DFT results

hexagonal WN (space group #186) by PBE -> average DOS within approximately ±0.2 eV of the Fermi level 0.691 states/eV per atom, mean Fermi speed 3.905 10⁵ m/s
orthorhombic NbTi2CN2 (space group #44), lattice fixed to that of Zr2NbCN2 by optB88-vdW -> average DOS within approximately ±0.2 eV of the Fermi level 0.449 states/eV per atom
WC-type NbN by r²SCAN -> average DOS within approximately ±0.2 eV of the Fermi level 0.085 states/eV per atom, ΔE relative to the B1 phase -230.3 meV atom⁻¹
Zn2PH (space group P-6m2), at 2 GPa by r²SCAN (remark: doubtful: the average over energy may be far from the value at the Fermi level itself, and can even change the other way) -> average DOS within approximately ±0.2 eV of the Fermi level 0.032 states/eV per atom